Calculated properties

Formula, Space group, Case, Method, Remark, Result
the second transition state in the aqueous cleavage of the Sc-O bond of Sc(OH)2(H2O)-OSc(OH)2(H2O) (a cluster model of Sc2O3) by H3PO4, -, "3 further explicit waters, etchant at 1 mol/L, a path on which the metal first binds the new group; at this point: Sc-O breaks", B3LYP-D4/C-PCM, -, Sc–O distance to the leaving group 3.075 Å; magnitude of the imaginary frequency ν‡ 98 cm-1
"GaN(0001), with OH on three in four of the top Ga atoms and H2O on the rest", -, "adsorbed product of the step O-H* + HfCl4 → O-HfCl3* + HCl, coverage 0.95 per nm²", r2SCAN on r2SCAN+rVV10 geometries, "the slab has an unscreened polarization field; the surface is metastable, as it has a lower form; the product may have lower forms", ΔE_vac relative to the adsorbate-free surface 1.32 eV
gaseous AlH2(AsH3)⁻, -, "singlet, anion of: (arsine)dihydridoaluminium", ωB97X-D3(BJ), -, stockholder (Hirshfeld) charge on Al -0.41 e; Hirshfeld charge on each terminal H atom bonded to the central Al -0.26 e; Hirshfeld charge on the arsine ligand -0.08 e
palladium, #225, "N diffusing interstitially, exposed to NH3 and H2 at 1 bar each, extrapolated from infinite dilution, ignoring compound formation", r2SCAN + harmonic transition-state theory, "this method missed its lab check on diffusivities; run without spin, though r2SCAN would give the crystal moments", "log10 P (permeability in atoms/m/s, T = 100 °C) -15.7; log10 P (permeability in atoms/m/s, T = 400 °C) 2.0; log10 P (permeability in atoms/m/s, T = 800 °C) 10.4"
copper, #225, "close-packed B-type step (triangular microfacet) on the (111) surface, obtained from the unreconstructed stepped (553) surface with single-layer steps and 9.5 Å terraces", LDA on rescaled PBEsol geometries, such dipoles came out smaller than the few measured ones, dipole moment per step-edge period μ_step (positive for a work function decrease) 0.136 D
alpha-quartz silica, -, "vanadium substituting for Si, charge 0, spin 1/2, about C2 symmetry, nucleus: Si with 4 O at 1.61 to 1.62 Å, 3.14 Å from the atom with the most spin, mean of 2 alike", HSE06 hybrid DFT, the isotropic part lacks core polarization, ²⁹Si isotropic hyperfine coupling constant -14.4 MHz; axial spin-dipolar term b of the ²⁹Si A-tensor (A∥ = a_iso + 2b) -1.30 MHz
non-crystalline InGaZnO4 formed by cooling at 270 kelvin per picosecond, -, "O atom (bonded to 1 In, 1 Ga and 1 Zn; 2.61 Å from the defect) at interstitial H (charge -1; as H on metal; nearest metals Ga at 1.7 Å, Zn at 1.8 Å, Zn at 2.6 Å, In at 3.0 Å and Ga at 3.1 Å)", r2SCAN meta-GGA, such values missed their lab check; a learned potential made the glass; usually not the lowest form at this charge, C_Q(¹⁷O) 5.24 MHz; EFG asymmetry parameter η 0.11
an O vacancy with added F near the interface of amorphous HfO2 on amorphous InGa3Zn2O8, -, 2.5 Å into the amorphous InGa3Zn2O8 from interface 1, HISS, one site in one model; includes a wider rearrangement of the stack; a lower structure may be missing; not checked against measurements, "F binding energy with E_F at the valence band edge of a-InGa3Zn2O8 (free-atom reference, positive = bound) 1.85 eV; energy released on binding a free F atom, with the Fermi level at mid-gap of amorphous InGa3Zn2O8 3.75 eV"
SnF4(001) surface, -, "reaction Sn* + 4 F* + 3 Sn(acac)2(g) → Sn vacancy + SnF(acac)3(g) + 3 SnF(acac)(g) at a top Sn atom (originally bonded to 6 F), 1.65 nm² supercell", RPBE//r2SCAN+rVV10, r2SCAN+rVV10 missed its lab check on which materials etch, overall ΔE per removed atom 0.63 eV
2H-tungsten diselenide, -, "Fe substituting for W (Fe(W)), chemical potentials referenced to the elemental phases", HSE06 hybrid DFT, a hybrid suits this metal reservoir poorly; not checked against measurements, formation energy for E_F in the middle of the band gap 2.66 eV; favoured charge state with the Fermi energy at the middle of the band gap -1 e; formation energy E_f of the defect with charge 0 for a Fermi level at the top of the valence band 2.77 eV; formation energy E_f of the defect with charge -1 for a Fermi level at the top of the valence band 3.42 eV; formation energy E_f of the defect with charge -2 for a Fermi level at the top of the valence band 4.59 eV
electron-attachment-induced cleavage of vapor-phase Ru(O)H into neutral RuO and the atomic hydrogen anion, -, -, PBE0-D3(BJ)//ωB97X-D3(BJ), not checked against measurements, thermochemical onset at 0 K 2.10 eV
zinc-blende AlP, F-43m, "interstitial W, in the growth that favours it most, with chemical potentials relative to the elements of 0 eV for W", r2SCAN with HSE06 band edges, a lower state may be missing; the defect may not keep this charge in a larger cell; an unsure finite-size correction; not checked against measurements, formation energy E_f of the defect with charge +4 for a Fermi level at the top of the valence band 2.70 eV
B on N's site beside a vacancy of N in free-standing monolayer h-BN, -, -, r2SCAN+rVV10, such values missed their lab check, (+1/0) thermodynamic transition level above the valence band edge 0.61 eV; absolute (+1/0) transition level (vacuum level = 0) -5.43 eV; (0/−1) thermodynamic transition level above the valence band edge 3.49 eV; absolute (0/-1) transition level (vacuum level = 0) -2.55 eV
vertical stack of GaSe-type monolayer AlS (top) and polar monolayer α-In2Se3 (bottom), -, "2×2 on √3×√3 cells, rotated by 30°, the polar layer strained to fit, as the polar layer's dipole switches from away from GaSe-type AlS to toward it", r2SCAN+rVV10, not checked against measurements, "total-energy change per area, ΔE_tot/A 0.42 meV/Å²; change in the electrostatic potential jump across the slab (upper minus lower vacuum) 2.589 V; change in the conduction band offset (GaSe-type AlS's edge minus the polar layer's) -1.233 eV; change in the mean electrostatic potential at GaSe-type AlS's atoms relative to the polar layer's 1.272 V"
an isolated pair of neutral Ta atoms, -, "lowest electronic state found, relative to the separate atoms", scalar-relativistic PBE0, "not checked against measurements; lacks spin-orbit coupling, which matters here", interatomic potential at 1.1 Å 151.8 eV; interatomic potential at 1.2 Å 90.66 eV; interatomic potential at 1.3 Å 53.51 eV; interatomic potential at 1.4 Å 30.67 eV; interatomic potential at 1.5 Å 16.74 eV; interatomic potential at 1.6 Å 8.226 eV
gaseous WOCl2⁺, -, "doublet, cation of: dichlorooxotungsten", ωB97X-D3(BJ), -, W-O internuclear distance 1.650 Å; r(W-Cl) (center to ligand) 2.179 Å; Cl-W-Cl bond angle 123 degrees; chlorine–tungsten–oxygen angle 112 degrees
"aqueous cleavage of the Si-O bond of Si(CH3)-O at a corner of the cage Si4O6, whose other corners bear H (a cluster model of a low-k organosilicate) by OH⁻", -, "with 3 extra explicit water molecules and 1 M etchant, via a direct route with no adduct, other than the lowest route identified", ωB97M-V/SMD//B3LYP-D4, this method missed its lab check, "free energy of activation ΔG_act (25 °C, max. rise from reactants or any prior minimum) 66.3 kJ mol⁻¹"
gaseous RhFCl2, -, name: dichlorofluororhodium, binary-encounter-Bethe (BEB) theory on Hartree-Fock orbitals with an ωB97M-V threshold, not checked against measurements; Hartree-Fock's electronic state may differ from DFT's, total electron ionization cross section at 100 eV 10.7 Å²; total electron ionization cross section at 200 eV 8.92 Å²; total electron ionization cross section at 500 eV 5.47 Å²; total electron ionization cross section at 1000 eV 3.38 Å²
"Mg and Hf co-doped wurtzite AlN (16.7% and 16.7% of cation sites, respectively)", -, "(0001) film, ε_xx = ε_yy = -1%, single SQS cell (Al32Mg8Hf8N48)", r2SCAN meta-GGA, not checked against measurements, longitudinal wave velocity along the c axis at constant electric displacement 7.87 km/s
bare Ru(0001), -, "reaction MoO2Cl2 → MoO2Cl2* (between the inhibitors) at a full inhibitor layer of butanethiol (bound by BuSH → C4H9S* + ½ H2; 5.7 per nm²), less one molecule per cell,, 1.57 nm² cell, gas at 10 Pa", transition-state theory on r2SCAN+rVV10, "not checked against measurements; from a constrained structure, not a true saddle; the adsorbed precursor is ionized, so this holds only at about one per cell; the top may be a constrained point on the way into the layer; with estimated vibrations", "base-10 logarithm of the per-site net rate in s⁻¹ at 250 °C, assuming no competing reactions 3.1; base-10 logarithm of the per-site net rate in s⁻¹ at 400 °C, assuming no competing reactions 2.3; base-10 logarithm of the per-site net rate in s⁻¹ at 550 °C, assuming no competing reactions 1.9"
amorphous In-Ga-Zn oxide (In:Ga:Zn = 5:1:6), -, "In atom (bonded to 6 O; to 5 O without the defect; 2.75 Å from the defect) at an O vacancy holding two H (charge +2; as one H on metal and a hydroxyl; the missing O was bonded to 1 In and 3 Zn; nearest metals Zn at 1.8 Å, In at 2.0 Å, Zn at 2.4 Å, Zn at 2.4 Å and In at 3.6 Å)", r2SCAN meta-GGA, "not checked against measurements; a learned potential made the glass; includes a lasting rearrangement of the glass; without the cell's charged background, about 0.2 eV higher per unit of positive charge; with the core hole its sign may differ", "In 1s binding energy shift without final-state effects, relative to the In average in the defect-free film 0.18 eV; In 1s binding energy shift without final-state effects, relative to the same atom in the absence of the defect -0.11 eV"
monoclinic HfO2, P21/c, "C on O's site next to In on Hf's site, charge +3, at a 3-fold site of O, C1 symmetry, local vibrational mode: the 2nd highest of 3", HSE06 at r2SCAN's lattice, "its lab check passed, but had no case like this; the structure may be metastable in r2SCAN", ω_harm 1010 cm-1
Hf(NEt2)4 adsorbed on amorphous Al2O3 with 7.2 OH per nm², -, "molecular adsorption, coverage 0.45 nm⁻²", HSE06-D3//r2SCAN+rVV10, "not checked against measurements; one small patch, and a learned potential made the glass; the surface is metastable, as it has a lower form; at best metastable, as a reacted form is lower in r2SCAN+rVV10", "E_slab+ads − E_slab − E_ads,free -1.51 eV"
"In-Ga-Zn oxide (amorphous, 1:4:1 metal atomic ratio)", -, "O atom (bonded to 1 In and 2 Ga; 2.44 Å from the defect) at interstitial H (charge +1; as a hydroxyl; nearest metals Ga at 2.5 Å, Zn at 2.5 Å, In at 3.0 Å, Ga at 3.4 Å and In at 3.4 Å)", r2SCAN meta-GGA, such values missed their lab check; a learned potential made the glass, C_Q(¹⁷O) 5.12 MHz; EFG asymmetry parameter η 0.17
the aqueous reaction HF + Si(OH)3(CH2NH2) → CH3(NH2) + SiF(OH)3, -, "undissociated molecules at 1 mol/L in pure water, no explicit solvent", r2SCAN-D4/SMD//B3LYP-D4, checked against only a few measurements; the continuum hydrates HF too weakly, change in Gibbs energy on reaction at 25 °C -158.9 kJ mol⁻¹
fcc Rh(111)/CsCl-type RuSi(110) interface, -, "bottom-up, matched 15:8 in-plane cells, ≤ 1.1% lattice strain, aligned close-packed directions", LAK + Landauer transport, the same calculation in r2SCAN missed its lab check on sharp joins of pure metals; an idealized interface, "specific resistance (resistance × area) 3.52 fΩ m²; mean electron reflection probability for incidence from the lower Rh 91.0 %; ⟨R⟩ from the top RuSi side 50.7 %; area-normalised Landauer conductance, G/A 0.2011 ×10¹⁵ S/m²"
gas-phase reaction GeCl(OH)3 → GeCl(OH)2 + OH, -, -, r2SCAN-D4//PBE0-D3(BJ), not checked against measurements, bond dissociation enthalpy at 298 K 404.0 kJ mol⁻¹
N impurity at the fcc Rh Σ9 (221)[1-10] symmetric tilt GB, -, "interstitial solute, areal density 4.62 nm⁻²", r2SCAN meta-GGA, -, "d_min(N-Rh) 2.01 Å; Bader charge on the nitrogen solute -0.82 e; grain boundary expansion relative to the clean boundary, measured along the boundary normal 0.20 Å"
diamond cubic silicon, -, "Tc at an interstitial site (Tc(i)), charge +1, atom: Si with 4 Si at 2.33 to 2.40 Å and 1 Tc at 2.43 Å, 2.4 Å from the defect", HSE06 ΔSCF on r2SCAN geometries, such values missed their lab check; one k-point can split like atoms by about 0.3 eV; the frozen core may make Si's shifts 10 to 20% too large, "E_B(Si 2p) − E_B(Si 2p, perfect crystal) 0.71 eV"
planar-constrained hexagonal h-GaN doped with Si on 18.8% of cation sites and charge-balanced by 6.25% cation vacancies, -, "unstressed, disorder represented by a single Ga36Si9N48 quasirandom cell", r2SCAN meta-GGA, the same calculation in HSE06 missed its lab check, calculated electronic band gap (counting any defect levels) 2.03 eV
polar orthorhombic (Pca21) ZrO2, -, "(111) film at -1% biaxial strain, uniform polarization reversal with the polar and spacer layers swapping roles", DFT-LDA, the same calculation in r2SCAN+rVV10 missed its lab check; real films switch at far lower fields, "intrinsic coercive field from the maximum slope of the switching path, forward 10.6 MV/cm; intrinsic switching field from the maximum slope of the energy path, backward 10.6 MV/cm"
substitutional As at the Ni site 1.4 Å below the Al-terminated NiAl(100) surface, -, -, r2SCAN+rVV10 on rescaled rev-vdW-DF2 geometries, "the same calculation in rev-vdW-DF2 missed its lab check on pure metals; the clean slab may be magnetic; metastable, as the impurity lies over 1 eV lower away from the site", "E_sub (As from AsH3(g) − 3/2 H2(g), Ni to FM bulk Ni) 2.07 eV"